Compound & Symmetry & Case & Theory & Remark & Result \\
\hline
HfZrO4 & Pc & Ga on Hf's site next to a vacancy of O, on the O site with 2 Hf + 1 Zr neighbours at a mean 2.11 Å, net spin 1 μB at charge 0 and 0 μB at charge -1 & r2SCAN + one-dimensional multiphonon theory with HSE06 coupling & one charge is never the lowest (negative U); one vibration describes it poorly; such values missed their lab check badly, and real capture can be far faster & direct multiphonon capture cross-section at 300 K (electron capture at charge 0) 4.3e-16 cm² \\
bixbyite indium(III) oxide & Ia-3 & (Hᵢ–N_O) defect complex, N↑ − N↓ equivalent to 1 μB at q = +3 and 0 μB at q = +2, higher-lying local minimum at q = +3 & HSE06 + one-dimensional multiphonon theory & it has rearranged away from the named sites; one charge is never the lowest (negative U); the pair isn't bound at some charges; one vibration describes it poorly; other routes probably dominate; depends on where the coupling is taken; such values missed their lab check badly, and real capture can be far faster & direct multiphonon capture cross-section at 300 K (electron capture at charge +3) 5.1e-16 cm²; direct multiphonon capture cross-section at 150 K (electron capture at charge +3) 3.7e-16 cm²; direct multiphonon capture cross-section at 450 K (electron capture at charge +3) 6.3e-16 cm²; direct multiphonon capture coefficient at 300 K (electron capture at charge +3) 1.3e-08 cm³/s; activation energy of the capture cross-section near 300 K (electron capture at charge +3) 0.02 eV \\